Calculated properties

- niobium trialuminide (NbAl3) in I4/mmm, Si_Al, lowest-energy inequivalent site, rich limits bounded by the elemental phases or spontaneous vacancy formation, competing compounds not considered: optB86b-vdW on r2SCAN geometries (remark: not checked against measurements) dissolution energy of Si from bulk Si (Nb-rich) -0.36 eV, dissolution energy of Si from bulk Si (Al-rich) 0.20 eV
- zinc oxide (ZnO), Si_Zn-Na_Zn, charge +1, C1 symmetry, local vibrational mode: the highest of 4, mainly a stretch of O-Si: DFT-r2SCAN (remark: its lab check passed, but had no case like this) ω_harm 898 cm⁻¹, ω_harm (defect ²⁸Si → ³⁰Si) 885 cm⁻¹, harmonic vibrational frequency with ¹⁸O substituted for ¹⁶O at an O site 1.63 Å from the defect Si atom 872 cm⁻¹
- aluminum nitride (AlN), Va_Al-Mg_Al, charge -1, spin 3/2, about Cs symmetry, nucleus: Al with 4 N at 1.83 to 1.90 Å, 3.88 Å from the atom with the most spin, mean of 2 alike: DD-PBE0 on HSE06 geometries ²⁷Al nuclear quadrupole coupling constant (NQCC) -6.64 MHz, spin density integrated over the atom's Voronoi cell 0.003 electrons
- ordered ZnSe0.25S0.75 in P-43m, Ag_Zn, alloy with an ordered atomic arrangement: DFT-r2SCAN Q_Bader(Ag), q = -1 0.36 e